Simulation summary

Q: What does HSE06 hybrid DFT give for Sr3Sb2O8 (R-3m)?
A: The heat of formation is -2.2 eV per atom.

Q: What does DFT (PBEsol) give for FeSbP (Pmn21)?
A: The ΘD (elastic) is 495.8 K.

Task: estimate the DFT (PBEsol) result for Au9MnTa2 (P4/mmm) (remark: without LO-TO splitting).
Answer: highest phonon wavenumber at q = 0 (without LO–TO splitting) 155 1/cm

Q: What does PET-OMAD-S (machine-learned potential) give for HgZnCuBTe4 (I-4)?
A: The lowest Γ-point phonon frequency excluding acoustic modes (imaginary reported as negative) is 34.47 1/cm.

Q: What does PBEsol+DMFT give for Al5Co4Mn (P4/mmm) (-0.75% [100] uniaxial strain)?
A: The largest paramagnetic-state d-shell local moment at long times is 1.977 μB and the max. instantaneous d moment is 2.580 μB.

Task: estimate the PET-OMat-S (machine-learned potential) result for MnCu4Zn5 (P4/mmm).
Answer: C44 80.25 GPa, ν (Hill average) 0.320, speed of sound (longitudinal, polycrystalline) 4.532 km s⁻¹, polycrystalline transverse sound velocity 2.333 km s⁻¹ and ΘD (elastic) 330.5 K

Task: estimate the DFT (PBEsol) result for Heusler AlRu2Ti.
Answer: compression modulus 229 GPa

Q: What does r2SCAN meta-GGA give for Ga4SbAs3 (P63mc) (lattice parameters set to Ga4SbP3 values)?
A: The compression modulus is 98 GPa.